{"formula": "CeOs₂B₂", "sg": "Fddd", "case": "compare: elements", "xc": "DFT-PBEsol", "PBEsol equilibrium volume [Å³/atom]": 14.58, "PBEsol formation energy [eV per atom]": -0.417, "maximum local magnetic moment (PBEsol) [Bohr magnetons]": 0.00}